Relaxed structures from a DFT study of these cases:
- H2 adsorbed on amorphous Al2O3 with 7.2 OH per nm², carrying the product of O-H* + Ru(EtCp)(dmpd) → O-Ru(EtCp)* + Hdmpd
- the reaction Ru(EtCp)* + H2 → RuH* + EtCpH on amorphous Al2O3 with 7.2 OH per nm², carrying the product of O-H* + Ru(EtCp)(dmpd) → O-Ru(EtCp)* + Hdmpd
- the reaction Ru(EtCp)* + H2 → RuH(EtCp)* + H* (with that H on an atom that held the fragment) on amorphous Al2O3 with 7.2 OH per nm², carrying the product of O-H* + Ru(EtCp)(dmpd) → O-Ru(EtCp)* + Hdmpd

They can include metastable forms and reference structures, such as a clean host or a free molecule. Learned potentials proposed many of the starting structures, and made any amorphous part.

A slab (Al36C7H24O61Ru), relaxed in r2SCAN+rVV10 with the first 52 atoms held:
129
Lattice="10.3634 0 0 -0.0736 10.699 0 0 0 30" pbc="T T F"
H 0.559 4.656 6
H 9.607 0.713 6.198
H 5.632 10.403 6.731
O 0.467 5.129 6.828
O 9.748 10.666 6.761
H 9.216 6.821 7.071
O 5.081 10.394 7.52
H 5.85 3.325 7.611
H 1.074 0.032 7.696
O 8.667 6.339 7.703
O 9.895 2.857 7.856
O 7.309 9.059 7.923
O 7.394 1.112 8.008
O 5.21 2.731 8.013
O 2.407 3.369 8.13
Al 9.449 4.684 8.081
Al 1.776 5.05 8.104
O 2.843 6.349 8.106
Al 8.641 10.293 8.097
O 1.708 0.529 8.281
Al 1.059 2.227 8.485
Al 5.694 1.061 8.626
O 7.882 4.029 8.639
O 9.609 8.793 8.656
Al 8.473 2.212 8.85
Al 5.698 9.097 8.78
Al 8.071 7.672 8.858
O 3.776 9.044 9.201
Al 3.864 3.176 9.336
O 0.419 4.942 9.326
O 9.387 0.712 9.424
Al 3.141 7.388 9.432
O 4.031 1.361 9.509
O 6.329 7.542 9.528
Al 2.936 10.63 9.5
O 5.972 10.427 9.972
Al 6.879 4.149 10.114
O 0.801 2.328 10.245
O 5.134 4.168 10.174
Al 10.305 8.272 10.16
O 1.593 7.613 10.329
O 9.011 7.104 10.36
O 7.605 2.534 10.503
O 2.728 4.054 10.619
Al 0.226 0.58 10.739
O 4.096 6.629 10.674
Al 0.954 4.024 10.782
O 1.936 10.629 10.955
O 7.274 5.504 11.122
Al 5.875 6.843 11.183
O 9.971 9.604 11.252
Al 4.009 4.947 11.604
Al 5.884 10.13 11.643
Al 8.894 5.936 11.698
O 10.055 4.563 11.941
Al 8.023 1.821 12.085
Al 1.994 7.275 12.085
O 9.736 1.313 12.213
O 6.363 8.45 12.186
O 4.386 10.547 12.505
O 6.864 0.585 12.58
O 2.486 5.655 12.571
O 5.236 5.952 12.622
O 0.277 7.425 12.66
Al 2.547 10.41 12.697
O 4.531 3.524 12.757
Al 10.1 9.126 12.897
O 2.735 8.546 13.071
O 7.657 3.149 13.157
O 2.342 1.418 13.366
O 8.612 5.931 13.508
O 0.87 10.241 13.535
Al 0.375 1.215 13.737
Al 6.039 3.369 13.735
Al 9.675 4.361 13.808
Al 3.496 2.605 13.863
Al 7.067 8.497 13.864
O 8.814 8.602 13.94
Al 5.347 0.229 14.037
O 0.35 2.95 14.209
Al 2.263 5.369 14.314
Al 5.117 6.148 14.325
O 0.546 5.527 14.541
Al 9.953 7.048 14.456
O 5.112 1.931 14.569
H 1.228 3.26 14.611
O 2.686 3.783 14.823
O 6.484 7.142 14.801
O 6.599 9.968 14.754
O 6.046 4.717 14.903
O 3.486 6.586 14.881
Al 2.839 8.353 14.944
O 3.876 10.014 14.92
O 9.393 0.966 14.957
Al 7.642 5.642 15.086
O 0.967 8.068 15.175
O 8.645 4.148 15.338
Al 8.037 0.03 15.651
Al 8.924 2.493 15.928
O 8.844 6.756 15.942
H 3.897 10.125 15.886
H 0.741 8.524 15.995
O 7.387 1.589 16.222
H 8.553 7.608 16.329
O 3.027 8.605 16.699
O 8.453 9.459 16.745
Ru 5.518 2.236 16.798
H 1.384 10.547 16.941
H 0.954 0.403 16.956
H 3.809 4.509 17.071
H 2.666 2.096 17.329
O 9.994 2.485 17.282
H 2.89 7.862 17.286
C 4.21 3.678 17.631
H 8.869 9.714 17.57
H 10.276 3.317 17.659
C 3.614 2.397 17.752
H 5.822 9.867 17.833
H 3.409 10.41 18.228
C 5.474 3.648 18.327
H 6.178 4.465 18.395
C 4.51 1.546 18.501
C 5.41 9.926 18.842
C 4.253 0.127 18.881
C 5.651 2.344 18.882
H 5.149 8.913 19.151
H 6.512 2.005 19.438
H 6.199 10.287 19.505
H 3.829 0.129 19.894

A slab (Al36C7H24O61Ru), relaxed in r2SCAN+rVV10 with the first 52 atoms held:
129
Lattice="10.3634 0 0 -0.0736 10.699 0 0 0 30" pbc="T T F"
H 0.559 4.656 6
H 9.607 0.713 6.198
H 5.632 10.403 6.731
O 0.467 5.129 6.828
O 9.748 10.666 6.761
H 9.216 6.821 7.071
O 5.081 10.394 7.52
H 5.85 3.325 7.611
H 1.074 0.032 7.696
O 8.667 6.339 7.703
O 9.895 2.857 7.856
O 7.309 9.059 7.923
O 7.394 1.112 8.008
O 5.21 2.731 8.013
O 2.407 3.369 8.13
Al 9.449 4.684 8.081
Al 1.776 5.05 8.104
O 2.843 6.349 8.106
Al 8.641 10.293 8.097
O 1.708 0.529 8.281
Al 1.059 2.227 8.485
Al 5.694 1.061 8.626
O 7.882 4.029 8.639
O 9.609 8.793 8.656
Al 8.473 2.212 8.85
Al 5.698 9.097 8.78
Al 8.071 7.672 8.858
O 3.776 9.044 9.201
Al 3.864 3.176 9.336
O 0.419 4.942 9.326
O 9.387 0.712 9.424
Al 3.141 7.388 9.432
O 4.031 1.361 9.509
O 6.329 7.542 9.528
Al 2.936 10.63 9.5
O 5.972 10.427 9.972
Al 6.879 4.149 10.114
O 0.801 2.328 10.245
O 5.134 4.168 10.174
Al 10.305 8.272 10.16
O 1.593 7.613 10.329
O 9.011 7.104 10.36
O 7.605 2.534 10.503
O 2.728 4.054 10.619
Al 0.226 0.58 10.739
O 4.096 6.629 10.674
Al 0.954 4.024 10.782
O 1.936 10.629 10.955
O 7.274 5.504 11.122
Al 5.875 6.843 11.183
O 9.971 9.604 11.252
Al 4.009 4.947 11.604
Al 5.885 10.13 11.642
Al 8.893 5.935 11.698
O 10.054 4.562 11.94
Al 8.023 1.821 12.084
Al 1.995 7.275 12.084
O 9.736 1.311 12.215
O 6.364 8.451 12.184
O 4.387 10.548 12.504
O 6.863 0.587 12.579
O 2.488 5.655 12.573
O 5.235 5.953 12.62
O 0.28 7.427 12.663
Al 2.548 10.412 12.696
O 4.535 3.524 12.758
Al 10.102 9.128 12.897
O 2.737 8.547 13.067
O 7.661 3.15 13.159
O 2.345 1.419 13.368
O 8.613 5.931 13.509
O 0.872 10.241 13.536
Al 0.374 1.214 13.741
Al 6.043 3.369 13.739
Al 9.67 4.357 13.808
Al 3.498 2.607 13.864
Al 7.07 8.5 13.859
O 8.817 8.604 13.94
Al 5.349 0.229 14.035
O 0.35 2.948 14.208
Al 2.262 5.371 14.316
Al 5.121 6.149 14.323
O 0.544 5.522 14.54
Al 9.955 7.046 14.454
O 5.114 1.929 14.57
H 1.226 3.261 14.609
O 2.689 3.786 14.824
O 6.487 7.145 14.793
O 6.601 9.969 14.752
O 6.049 4.72 14.903
O 3.491 6.588 14.881
Al 2.841 8.353 14.937
O 3.88 10.01 14.918
O 9.4 0.962 14.97
Al 7.644 5.643 15.091
O 0.976 8.061 15.171
O 8.644 4.146 15.341
Al 8.037 0.029 15.656
Al 8.928 2.492 15.941
O 8.847 6.759 15.942
H 3.905 10.108 15.886
H 0.804 8.411 16.054
O 7.387 1.588 16.226
H 8.555 7.612 16.329
O 3.006 8.604 16.697
Ru 5.507 2.206 16.801
O 8.422 9.453 16.76
H 3.904 4.545 17.057
H 2.636 2.19 17.293
O 9.995 2.499 17.294
H 5.731 7.122 17.339
H 3.01 7.837 17.27
C 4.255 3.694 17.62
H 8.832 9.705 17.589
C 3.593 2.442 17.728
H 10.259 3.337 17.67
H 5.64 6.538 17.793
H 5.715 9.842 17.925
H 3.283 10.45 18.167
C 5.504 3.602 18.341
H 6.25 4.379 18.427
C 4.435 1.551 18.487
C 4.104 0.146 18.859
C 5.607 2.289 18.89
C 5.23 9.906 18.902
H 4.915 8.9 19.181
H 6.44 1.905 19.46
H 5.978 10.235 19.626
H 3.623 0.173 19.846

A slab (Al36C7H24O61Ru), relaxed in r2SCAN+rVV10 with the first 52 atoms held:
129
Lattice="10.3634 0 0 -0.0736 10.699 0 0 0 30" pbc="T T F"
H 0.559 4.656 6
H 9.607 0.713 6.198
H 5.632 10.403 6.731
O 0.467 5.129 6.828
O 9.748 10.666 6.761
H 9.216 6.821 7.071
O 5.081 10.394 7.52
H 5.85 3.325 7.611
H 1.074 0.032 7.696
O 8.667 6.339 7.703
O 9.895 2.857 7.856
O 7.309 9.059 7.923
O 7.394 1.112 8.008
O 5.21 2.731 8.013
O 2.407 3.369 8.13
Al 9.449 4.684 8.081
Al 1.776 5.05 8.104
O 2.843 6.349 8.106
Al 8.641 10.293 8.097
O 1.708 0.529 8.281
Al 1.059 2.227 8.485
Al 5.694 1.061 8.626
O 7.882 4.029 8.639
O 9.609 8.793 8.656
Al 8.473 2.212 8.85
Al 5.698 9.097 8.78
Al 8.071 7.672 8.858
O 3.776 9.044 9.201
Al 3.864 3.176 9.336
O 0.419 4.942 9.326
O 9.387 0.712 9.424
Al 3.141 7.388 9.432
O 4.031 1.361 9.509
O 6.329 7.542 9.528
Al 2.936 10.63 9.5
O 5.972 10.427 9.972
Al 6.879 4.149 10.114
O 0.801 2.328 10.245
O 5.134 4.168 10.174
Al 10.305 8.272 10.16
O 1.593 7.613 10.329
O 9.011 7.104 10.36
O 7.605 2.534 10.503
O 2.728 4.054 10.619
Al 0.226 0.58 10.739
O 4.096 6.629 10.674
Al 0.954 4.024 10.782
O 1.936 10.629 10.955
O 7.274 5.504 11.122
Al 5.875 6.843 11.183
O 9.971 9.604 11.252
Al 4.009 4.947 11.604
Al 5.888 10.121 11.637
Al 8.892 5.937 11.702
O 10.055 4.564 11.942
Al 8.021 1.82 12.083
Al 1.994 7.273 12.084
O 9.734 1.312 12.214
O 6.368 8.445 12.187
O 4.386 10.543 12.484
O 6.861 0.582 12.577
O 2.49 5.656 12.577
O 5.236 5.955 12.624
O 0.277 7.425 12.66
Al 2.549 10.41 12.696
O 4.534 3.525 12.751
Al 10.101 9.127 12.897
O 2.732 8.547 13.066
O 7.66 3.147 13.159
O 2.34 1.421 13.362
O 8.61 5.932 13.514
O 0.869 10.243 13.54
Al 0.37 1.216 13.739
Al 6.041 3.367 13.734
Al 9.673 4.363 13.809
Al 3.494 2.609 13.854
Al 7.071 8.489 13.866
O 8.817 8.602 13.941
Al 5.353 0.224 14.012
O 0.349 2.949 14.215
Al 2.268 5.376 14.323
Al 5.119 6.144 14.33
O 5.109 1.923 14.544
O 0.549 5.525 14.542
Al 9.956 7.046 14.451
H 1.227 3.263 14.609
O 6.598 9.964 14.746
O 2.696 3.788 14.825
O 6.487 7.136 14.809
O 6.04 4.707 14.908
O 3.491 6.599 14.886
Al 2.843 8.363 14.941
O 3.876 10.01 14.888
O 9.389 0.966 14.966
Al 7.64 5.641 15.114
O 0.975 8.062 15.171
O 8.65 4.153 15.34
Al 8.019 0.04 15.652
H 3.905 10.17 15.846
Al 8.911 2.497 15.925
O 8.859 6.768 15.944
H 0.78 8.463 16.025
O 7.359 1.611 16.198
H 8.562 7.619 16.328
O 2.998 8.65 16.701
Ru 5.409 1.989 16.775
O 8.411 9.49 16.78
H 2.491 2.18 17.004
O 9.95 2.477 17.302
H 2.868 7.909 17.292
H 6.702 5.01 17.435
H 8.92 9.762 17.547
C 3.411 2.109 17.568
H 10.202 3.306 17.707
H 7.17 5.547 17.665
H 4.017 4.244 17.785
H 3.654 10.597 17.802
C 4.07 0.911 17.985
C 4.212 3.202 18.001
C 5.259 1.257 18.736
C 5.338 2.684 18.747
H 6.226 10.124 18.664
H 8.042 1.29 18.793
H 6.122 3.27 19.202
C 6.201 0.274 19.349
C 7.574 0.847 19.674
H 8.234 0.066 20.057
H 5.663 10.575 20.261
H 7.509 1.62 20.443

A slab (Al36C7H24O61Ru), relaxed in r2SCAN+rVV10 with the first 52 atoms held:
129
Lattice="10.3634 0 0 -0.0736 10.699 0 0 0 30" pbc="T T F"
H 0.559 4.656 6
H 9.607 0.713 6.198
H 5.632 10.403 6.731
O 0.467 5.129 6.828
O 9.748 10.666 6.761
H 9.216 6.821 7.071
O 5.081 10.394 7.52
H 5.85 3.325 7.611
H 1.074 0.032 7.696
O 8.667 6.339 7.703
O 9.895 2.857 7.856
O 7.309 9.059 7.923
O 7.394 1.112 8.008
O 5.21 2.731 8.013
O 2.407 3.369 8.13
Al 9.449 4.684 8.081
Al 1.776 5.05 8.104
O 2.843 6.349 8.106
Al 8.641 10.293 8.097
O 1.708 0.529 8.281
Al 1.059 2.227 8.485
Al 5.694 1.061 8.626
O 7.882 4.029 8.639
O 9.609 8.793 8.656
Al 8.473 2.212 8.85
Al 5.698 9.097 8.78
Al 8.071 7.672 8.858
O 3.776 9.044 9.201
Al 3.864 3.176 9.336
O 0.419 4.942 9.326
O 9.387 0.712 9.424
Al 3.141 7.388 9.432
O 4.031 1.361 9.509
O 6.329 7.542 9.528
Al 2.936 10.63 9.5
O 5.972 10.427 9.972
Al 6.879 4.149 10.114
O 0.801 2.328 10.245
O 5.134 4.168 10.174
Al 10.305 8.272 10.16
O 1.593 7.613 10.329
O 9.011 7.104 10.36
O 7.605 2.534 10.503
O 2.728 4.054 10.619
Al 0.226 0.58 10.739
O 4.096 6.629 10.674
Al 0.954 4.024 10.782
O 1.936 10.629 10.955
O 7.274 5.504 11.122
Al 5.875 6.843 11.183
O 9.971 9.604 11.252
Al 4.009 4.947 11.604
Al 5.884 10.13 11.643
Al 8.894 5.935 11.698
O 10.055 4.563 11.941
Al 8.023 1.821 12.085
Al 1.994 7.275 12.085
O 9.736 1.313 12.213
O 6.363 8.45 12.187
O 4.386 10.547 12.505
O 6.864 0.585 12.58
O 2.487 5.655 12.571
O 5.236 5.952 12.621
O 0.278 7.425 12.66
Al 2.547 10.41 12.697
O 4.531 3.524 12.757
Al 10.1 9.126 12.897
O 2.736 8.546 13.071
O 7.657 3.149 13.158
O 2.342 1.419 13.365
O 8.612 5.931 13.508
O 0.87 10.241 13.536
Al 0.374 1.215 13.738
Al 6.039 3.368 13.735
Al 9.675 4.361 13.808
Al 3.496 2.605 13.862
Al 7.067 8.497 13.864
O 8.814 8.601 13.939
Al 5.347 0.229 14.037
O 0.35 2.949 14.209
Al 2.263 5.369 14.314
Al 5.118 6.148 14.325
O 0.546 5.527 14.541
Al 9.954 7.048 14.456
O 5.111 1.931 14.569
H 1.228 3.261 14.61
O 2.685 3.783 14.822
O 6.484 7.142 14.8
O 6.599 9.968 14.754
O 6.047 4.717 14.903
O 3.486 6.586 14.881
Al 2.84 8.353 14.944
O 3.875 10.014 14.921
O 9.393 0.966 14.958
Al 7.642 5.643 15.086
O 0.968 8.068 15.175
O 8.646 4.149 15.338
Al 8.035 0.032 15.652
Al 8.924 2.494 15.928
O 8.844 6.757 15.942
H 3.899 10.124 15.887
H 0.746 8.517 15.999
O 7.385 1.592 16.22
H 8.554 7.61 16.329
O 3.028 8.602 16.699
O 8.447 9.46 16.748
Ru 5.514 2.232 16.798
H 0.942 0.389 16.973
H 1.368 10.529 16.963
H 3.806 4.505 17.065
H 2.664 2.092 17.325
O 9.994 2.484 17.281
H 2.905 7.855 17.283
C 4.207 3.676 17.627
H 8.88 9.716 17.564
C 3.611 2.394 17.749
H 10.272 3.315 17.665
H 5.848 9.88 17.873
H 3.418 10.404 18.217
C 5.47 3.647 18.325
H 6.173 4.465 18.395
C 4.505 1.546 18.503
C 4.248 0.127 18.883
C 5.646 2.345 18.883
C 5.41 9.933 18.872
H 5.146 8.918 19.17
H 6.505 2.006 19.441
H 6.18 10.295 19.557
H 3.804 0.131 19.888

A slab (Al36C7H22O61Ru), relaxed in r2SCAN+rVV10 with the first 52 atoms held:
127
Lattice="10.3634 0 0 -0.0736 10.699 0 0 0 30" pbc="T T F"
H 0.559 4.656 6
H 9.607 0.713 6.198
H 5.632 10.403 6.731
O 0.467 5.129 6.828
O 9.748 10.666 6.761
H 9.216 6.821 7.071
O 5.081 10.394 7.52
H 5.85 3.325 7.611
H 1.074 0.032 7.696
O 8.667 6.339 7.703
O 9.895 2.857 7.856
O 7.309 9.059 7.923
O 7.394 1.112 8.008
O 5.21 2.731 8.013
O 2.407 3.369 8.13
Al 9.449 4.684 8.081
Al 1.776 5.05 8.104
O 2.843 6.349 8.106
Al 8.641 10.293 8.097
O 1.708 0.529 8.281
Al 1.059 2.227 8.485
Al 5.694 1.061 8.626
O 7.882 4.029 8.639
O 9.609 8.793 8.656
Al 8.473 2.212 8.85
Al 5.698 9.097 8.78
Al 8.071 7.672 8.858
O 3.776 9.044 9.201
Al 3.864 3.176 9.336
O 0.419 4.942 9.326
O 9.387 0.712 9.424
Al 3.141 7.388 9.432
O 4.031 1.361 9.509
O 6.329 7.542 9.528
Al 2.936 10.63 9.5
O 5.972 10.427 9.972
Al 6.879 4.149 10.114
O 0.801 2.328 10.245
O 5.134 4.168 10.174
Al 10.305 8.272 10.16
O 1.593 7.613 10.329
O 9.011 7.104 10.36
O 7.605 2.534 10.503
O 2.728 4.054 10.619
Al 0.226 0.58 10.739
O 4.096 6.629 10.674
Al 0.954 4.024 10.782
O 1.936 10.629 10.955
O 7.274 5.504 11.122
Al 5.875 6.843 11.183
O 9.971 9.604 11.252
Al 4.009 4.947 11.604
Al 5.886 10.129 11.642
Al 8.894 5.935 11.698
O 10.054 4.562 11.94
Al 8.023 1.821 12.084
Al 1.993 7.275 12.084
O 9.736 1.312 12.214
O 6.364 8.449 12.187
O 4.387 10.546 12.504
O 6.864 0.585 12.579
O 2.487 5.656 12.572
O 5.235 5.953 12.622
O 0.277 7.425 12.66
Al 2.548 10.411 12.696
O 4.534 3.524 12.755
Al 10.101 9.126 12.897
O 2.734 8.547 13.069
O 7.659 3.151 13.156
O 2.345 1.418 13.366
O 8.611 5.93 13.508
O 0.871 10.242 13.536
Al 0.375 1.216 13.738
Al 6.041 3.369 13.735
Al 9.671 4.357 13.807
Al 3.498 2.606 13.86
Al 7.067 8.496 13.864
O 8.814 8.602 13.94
Al 5.35 0.228 14.035
O 0.353 2.95 14.204
Al 2.262 5.371 14.315
Al 5.117 6.148 14.326
O 0.544 5.524 14.54
Al 9.952 7.045 14.454
O 5.114 1.93 14.566
H 1.229 3.262 14.606
O 2.689 3.786 14.82
O 6.484 7.141 14.802
O 6.602 9.968 14.753
O 6.045 4.717 14.905
O 3.486 6.589 14.883
Al 2.836 8.355 14.941
O 3.879 10.011 14.918
O 9.4 0.966 14.964
Al 7.643 5.64 15.088
O 0.967 8.065 15.169
O 8.644 4.144 15.339
Al 8.042 0.028 15.651
Al 8.926 2.491 15.94
O 8.845 6.755 15.942
H 3.895 10.122 15.884
H 0.765 8.474 16.019
O 7.388 1.584 16.226
H 8.556 7.609 16.328
O 2.999 8.618 16.697
O 8.456 9.454 16.745
Ru 5.507 2.21 16.797
H 3.756 4.448 17.065
H 2.653 2.015 17.315
O 9.989 2.495 17.296
H 2.903 7.868 17.285
C 4.169 3.625 17.626
H 8.818 9.709 17.595
C 3.596 2.332 17.74
H 10.268 3.332 17.665
H 5.801 9.813 17.782
H 3.407 10.356 18.237
C 5.429 3.615 18.328
H 6.118 4.445 18.402
C 4.502 1.497 18.494
C 5.424 9.883 18.804
C 4.263 0.075 18.874
C 5.626 2.314 18.883
H 5.183 8.872 19.135
H 6.489 1.99 19.445
H 6.233 10.258 19.434
H 3.864 0.072 19.897

A slab (Al36C7H22O61Ru), relaxed in r2SCAN+rVV10 with the first 52 atoms held:
127
Lattice="10.3634 0 0 -0.0736 10.699 0 0 0 30" pbc="T T F"
H 0.559 4.656 6
H 9.607 0.713 6.198
H 5.632 10.403 6.731
O 0.467 5.129 6.828
O 9.748 10.666 6.761
H 9.216 6.821 7.071
O 5.081 10.394 7.52
H 5.85 3.325 7.611
H 1.074 0.032 7.696
O 8.667 6.339 7.703
O 9.895 2.857 7.856
O 7.309 9.059 7.923
O 7.394 1.112 8.008
O 5.21 2.731 8.013
O 2.407 3.369 8.13
Al 9.449 4.684 8.081
Al 1.776 5.05 8.104
O 2.843 6.349 8.106
Al 8.641 10.293 8.097
O 1.708 0.529 8.281
Al 1.059 2.227 8.485
Al 5.694 1.061 8.626
O 7.882 4.029 8.639
O 9.609 8.793 8.656
Al 8.473 2.212 8.85
Al 5.698 9.097 8.78
Al 8.071 7.672 8.858
O 3.776 9.044 9.201
Al 3.864 3.176 9.336
O 0.419 4.942 9.326
O 9.387 0.712 9.424
Al 3.141 7.388 9.432
O 4.031 1.361 9.509
O 6.329 7.542 9.528
Al 2.936 10.63 9.5
O 5.972 10.427 9.972
Al 6.879 4.149 10.114
O 0.801 2.328 10.245
O 5.134 4.168 10.174
Al 10.305 8.272 10.16
O 1.593 7.613 10.329
O 9.011 7.104 10.36
O 7.605 2.534 10.503
O 2.728 4.054 10.619
Al 0.226 0.58 10.739
O 4.096 6.629 10.674
Al 0.954 4.024 10.782
O 1.936 10.629 10.955
O 7.274 5.504 11.122
Al 5.875 6.843 11.183
O 9.971 9.604 11.252
Al 4.009 4.947 11.604
Al 5.887 10.122 11.637
Al 8.894 5.937 11.699
O 10.056 4.564 11.943
Al 8.018 1.821 12.085
Al 1.991 7.273 12.085
O 9.733 1.314 12.213
O 6.368 8.446 12.185
O 4.385 10.541 12.484
O 6.861 0.581 12.578
O 2.489 5.655 12.577
O 5.235 5.955 12.626
O 0.272 7.422 12.657
Al 2.549 10.41 12.697
O 4.531 3.528 12.755
Al 10.101 9.125 12.897
O 2.726 8.547 13.068
O 7.651 3.148 13.158
O 2.338 1.421 13.36
O 8.612 5.932 13.509
O 0.866 10.243 13.542
Al 0.368 1.218 13.736
Al 6.036 3.369 13.741
Al 9.68 4.367 13.81
Al 3.491 2.608 13.855
Al 7.069 8.492 13.863
O 8.816 8.6 13.942
Al 5.352 0.225 14.012
O 0.351 2.951 14.214
Al 2.268 5.375 14.323
Al 5.113 6.148 14.332
O 5.106 1.923 14.544
O 0.549 5.531 14.545
Al 9.95 7.048 14.456
H 1.23 3.263 14.612
O 6.597 9.964 14.747
O 2.693 3.788 14.826
O 6.484 7.138 14.801
O 6.037 4.713 14.916
O 3.484 6.603 14.887
Al 2.834 8.367 14.945
O 3.871 10.013 14.886
O 9.386 0.969 14.96
Al 7.637 5.642 15.088
O 0.959 8.07 15.174
O 8.646 4.153 15.335
Al 8.02 0.041 15.65
H 3.882 10.193 15.841
Al 8.908 2.497 15.921
O 8.842 6.756 15.945
H 0.721 8.567 15.966
O 7.359 1.609 16.196
H 8.55 7.604 16.338
O 2.99 8.664 16.699
Ru 5.408 1.981 16.776
O 8.431 9.491 16.773
H 2.49 2.166 17.013
O 9.956 2.474 17.291
H 2.736 7.961 17.297
C 3.412 2.103 17.573
H 8.905 9.771 17.559
H 10.199 3.298 17.712
H 4.017 4.241 17.766
H 3.664 10.593 17.824
C 4.077 0.91 18
C 4.213 3.202 17.993
C 5.267 1.266 18.743
C 5.343 2.694 18.738
H 6.222 10.125 18.699
H 8.059 1.271 18.777
H 6.131 3.288 19.177
C 6.209 0.29 19.368
C 7.589 0.857 19.671
H 8.242 0.081 20.075
H 5.677 10.612 20.291
H 7.536 1.653 20.418

A slab (Al36H14O61Ru), relaxed in r2SCAN+rVV10 with the first 52 atoms held:
112
Lattice="10.3634 0 0 -0.0736 10.699 0 0 0 30" pbc="T T F"
H 0.559 4.656 6
H 9.607 0.713 6.198
H 5.632 10.403 6.731
O 0.467 5.129 6.828
O 9.748 10.666 6.761
H 9.216 6.821 7.071
O 5.081 10.394 7.52
H 5.85 3.325 7.611
H 1.074 0.032 7.696
O 8.667 6.339 7.703
O 9.895 2.857 7.856
O 7.309 9.059 7.923
O 7.394 1.112 8.008
O 5.21 2.731 8.013
O 2.407 3.369 8.13
Al 9.449 4.684 8.081
Al 1.776 5.05 8.104
O 2.843 6.349 8.106
Al 8.641 10.293 8.097
O 1.708 0.529 8.281
Al 1.059 2.227 8.485
Al 5.694 1.061 8.626
O 7.882 4.029 8.639
O 9.609 8.793 8.656
Al 8.473 2.212 8.85
Al 5.698 9.097 8.78
Al 8.071 7.672 8.858
O 3.776 9.044 9.201
Al 3.864 3.176 9.336
O 0.419 4.942 9.326
O 9.387 0.712 9.424
Al 3.141 7.388 9.432
O 4.031 1.361 9.509
O 6.329 7.542 9.528
Al 2.936 10.63 9.5
O 5.972 10.427 9.972
Al 6.879 4.149 10.114
O 0.801 2.328 10.245
O 5.134 4.168 10.174
Al 10.305 8.272 10.16
O 1.593 7.613 10.329
O 9.011 7.104 10.36
O 7.605 2.534 10.503
O 2.728 4.054 10.619
Al 0.226 0.58 10.739
O 4.096 6.629 10.674
Al 0.954 4.024 10.782
O 1.936 10.629 10.955
O 7.274 5.504 11.122
Al 5.875 6.843 11.183
O 9.971 9.604 11.252
Al 4.009 4.947 11.604
Al 8.897 5.936 11.701
Al 5.887 10.138 11.653
O 10.054 4.553 11.943
Al 8.028 1.814 12.079
Al 1.988 7.263 12.086
O 9.744 1.319 12.212
O 6.354 8.447 12.198
O 4.39 10.545 12.53
O 6.893 0.573 12.571
O 2.487 5.645 12.579
O 5.242 5.934 12.63
O 4.519 3.519 12.7
O 0.266 7.406 12.653
Al 2.544 10.392 12.696
Al 10.094 9.111 12.896
O 7.653 3.155 13.14
O 2.727 8.533 13.07
O 2.309 1.418 13.324
O 8.606 5.91 13.512
O 0.867 10.223 13.539
Al 0.369 1.195 13.733
Al 6.026 3.394 13.669
Al 3.458 2.614 13.777
Al 9.663 4.346 13.804
Al 7.065 8.497 13.876
O 8.812 8.579 13.94
Al 5.311 0.196 14.101
O 0.334 2.929 14.241
Al 2.264 5.358 14.328
Al 5.109 6.141 14.338
O 5.076 1.948 14.474
O 0.543 5.503 14.538
Al 9.947 7.028 14.459
H 1.2 3.236 14.653
O 2.721 3.77 14.815
O 6.484 7.123 14.802
O 6.617 9.98 14.771
O 6.027 4.682 14.917
O 3.481 6.584 14.884
O 3.836 10.007 14.928
O 9.386 0.941 14.953
Al 2.819 8.343 14.958
Al 7.641 5.622 15.096
O 0.955 8.046 15.173
O 8.635 4.118 15.34
Al 8.06 0.008 15.711
Al 9.044 2.488 15.943
O 8.844 6.73 15.944
H 3.839 10.122 15.897
H 0.747 8.468 16.017
H 8.565 7.585 16.339
O 7.543 1.571 16.433
Ru 5.654 2.177 16.451
O 2.988 8.626 16.701
O 8.5 9.398 16.745
H 5.157 0.772 16.907
O 10.198 2.499 17.21
H 2.893 7.913 17.331
H 0.117 3.315 17.619
H 8.769 9.615 17.639
